Calculated properties

TiB2 (P6/mmm), N trapped at a vacancy of B, N next to 3 B / r2SCAN / shortest nitrogen-boron distance 1.71 Å / N–vacancy distance (vacancy on the nearest ideal B site) 0.00 Å